Calculated properties

Q: What does LDA give for a (100) slab of vanadium(IV) oxide (VO2) (approximately 9 Å thick, with Se on the outermost O sites)?
A: The net moment is 0.33 μB/atom.

Q: What does r2SCAN give for cubic intermetallic TaTi3 (Fm-3m, cubic)?
A: The net moment is 0.35 μB/atom.

Q: What does PBEsol give for tetragonal intermetallic Co2NiAl (I4/mmm, tetragonal)?
A: The net moment is 0.73 μB/atom.

Q: What does PBEsol give for orthorhombic niobium chromium manganese phosphide Nb2CrMnP2 (Pmn2_1, orthorhombic)?
A: The net moment is 0.47 μB/atom.

Task: estimate the PBE result for the (110) surface of tetragonal intermetallic Fe2CoPd (P4/mmm, tetragonal) (d_slab = 3.9 Å).
Answer: net moment 2.01 μB/atom

Task: estimate the rSCAN result for the (0001) surface of hcp cobalt metal (d_slab = 12.1 Å).
Answer: net moment 1.78 μB/atom

Q: What does PBE give for the (11-20) surface of CrMnTe2 (R3m) (8.9 Å film)?
A: The net moment is 2.02 μB/atom.

Q: What does PBEsol give for hexagonal intermetallic FeCo5 (P-6m2, hexagonal)?
A: The net moment is 1.66 μB/atom.

Task: estimate the PBEsol result for tetragonal titanium niobium oxide TiNbO4 (I-4m2, tetragonal).
Answer: net moment 0.09 μB/atom

Q: What does PBE give for rhombohedral CaNiPI (R3m, rhombohedral)?
A: The net moment is 0.14 μB/atom.

Q: What does PBEsol give for trigonal Ru2Co4PtGe2Si2 (P3m1, trigonal)?
A: The net moment is 0.06 μB/atom.

Task: estimate the vdW-DF-C09 result for a nanosheet of rhombohedral manganese bismuth telluride MnBi2Te4 (R-3m, rhombohedral) (2 monolayers).
Answer: net moment 0.71 μB/atom

Task: estimate the PW91 result for the (0001) surface of trigonal intermetallic CoIr2 (P-3m1, trigonal) (d_slab = 12.7 Å) (remark: doubtful).
Answer: net moment 0.65 μB/atom

Task: estimate the PBE+D3(BJ) result for rhombohedral vanadium trichloride (VCl3) (R-3, rhombohedral).
Answer: net moment 0.50 μB/atom

Q: What does PBEsol give for tetragonal titanium vanadium oxide TiVO4 (I-4m2, tetragonal)?
A: The net moment is 0.16 μB/atom.

Task: estimate the PBEsol result for orthorhombic intermetallic CoFe (Cmmm, orthorhombic).
Answer: net moment 2.17 μB/atom
In the lab, CoFe (CsCl type (B2), Pm-3m) shows a saturation moment per atom of 2.35 μB (atomically ordered).

Q: What does PBE give for cubic titanium vanadium cobalt nitride TiVCo6N2 (Fm-3m, cubic)?
A: The net moment is 0.74 μB/atom.

Q: What does r2SCAN give for the (11-20) surface of NiAg (P-6m2) (4.0 Å film) (remark: doubtful)?
A: The net moment is 0.38 μB/atom.

Task: estimate the LDA result for the (111) surface of cubic cerium hexaboride (CeB6) (Pm-3m, cubic) (d_slab = 7.1 Å).
Answer: net moment 0.05 μB/atom

Q: What does BLYP give for the (110) surface of V2MnFe (P4/mmm) (6.0 Å film) (remark: doubtful)?
A: The net moment is 0.17 μB/atom.

Task: estimate the PBE+U result for the (100) surface of rutile cobaltous fluoride (d_slab = 4.6 Å).
Answer: net moment 1.00 μB/atom

Task: estimate the LDA result for monoclinic CoC2N2S2 (C2/m, monoclinic).
Answer: net moment 0.14 μB/atom

Task: estimate the PBEsol result for the (100) surface of TiRuO4 (Cmmm) (6.5 Å film).
Answer: net moment 0.04 μB/atom

Task: estimate the PBE result for orthorhombic intermetallic TiCo3Al2 (Pmma, orthorhombic).
Answer: net moment 0.16 μB/atom